r²SCAN+rVV10 gives an Al atom (in CH3AlClO3; bonded to O and Cl, and to 3 O of the surface) of the adsorbed product of the step O-AlMeCl* + O3 → O-AlCl(OOOMe)* (earlier: AlMe2Cl monomer binds at O-H and loses Me as CH4) on hydroxyl-covered (0001) face of alpha-Al<sub>2</sub>O<sub>3</sub> bearing 15.3 bridged OH groups per square nanometre (coverage 0.73 per nm²) (remark: the product may have lower forms) a bond length Al-O of 1.87 Å, a bond length Al-Cl of 2.31 Å, a shortest bond length Al-O (to the surface) of 1.73 Å, a longest bond length Al-O (to the surface) of 1.94 Å and a height above the adsorbate-free surface's top heavy atom of 0.9 Å.